Q: What does r2SCAN-D4/SMD//B3LYP-D4 give for neutral Si–O bond hydrolysis in SiF₃–OSi(OH)₃ (SiO₂ cluster model) in water (associative mechanism, in pure water, 3 extra water molecules treated explicitly) (remark: this method missed its lab check)?
A: The ΔGRC relative to isolated reactants (T = 25 °C) is 2.3 kJ/mol, the free energy of the Si–O bond-forming transition state TS1 relative to the isolated reactants at 25 °C is 15.3 kJ/mol, the ΔG of the first intermediate (adduct) vs. separated reactants at 25 °C is 2.0 kJ/mol, the ΔG(separated reactants → adduct Int2) at 25 °C is -1.9 kJ/mol, the Gibbs energy ΔG of transition state 3 (hydrogen transfer step) with respect to infinitely separated reactants at 25 °C is 17.8 kJ/mol and the relative free energy ΔG of the adduct INT3 at 25 °C with the separated reactants as reference is 18.5 kJ/mol.

Q: What does DFT (r2SCAN) give for an O vacancy in a stack of amorphous HfO2 and amorphous SiO2 between TiN(001) electrodes with 1.7 more O per nm² (9.0 Å from the electrode's outer plane at interface 2 (with the amorphous SiO2) and 1.8 Å from the boundary between the oxides, in the amorphous SiO2, at a site bonded to 2 Si, 8.6×10¹³ per cm²) (remark: one site in one model; only metastable here; not checked against measurements)?
A: The formation energy with EF at the electrode Fermi level, relative to O₂ molecules is 5.81 eV, the scavenging energy for moving this site's O to an interstitial site inside the electrode (negative = favourable) is 7.34 eV, the oxygen scavenging energy of this site, with the O filling an existing N vacancy of the electrode (negative = favorable) is 1.23 eV and the relocation energy of oxygen from this site to the nearest interface (negative if favorable) is 3.26 eV.

Q: What does B2GP-PLYP-D3(BJ)//ωB97X-D3(BJ) give for gaseous Ni(OH) (name: hydroxonickel) (remark: not checked against measurements; a ground state's spin is unsure; spin-contaminated; an electronic state is unsure)?
A: The vertical photodetachment energy of the anion is 1.39 eV.

Q: What does optB88-vdW//r2SCAN+rVV10 give for the reaction Mo(cht)(CO)3 → Mo(cht)(CO)2* + CO (Mo(cht)(CO)3 = tricarbonyl(cycloheptatriene)molybdenum) at a full inhibitor layer of acetylacetone (enol) (bound by Hacac + OH* → C5H7O2* + H2O; 3.6 per nm²) on OH-terminated amorphous Al₂O₃ (7.2 OH nm⁻²) (1.11 nm² periodic slab model) (remark: not checked against measurements; a surface atom is drawn up, over an unknown barrier; one patch of a glass that a learned potential made; the slab has a lower form)?
A: The reaction energy with the products still adsorbed, referenced to the separated reactants is 1.33 eV and the ΔE, separated reactants → separated products is 1.71 eV.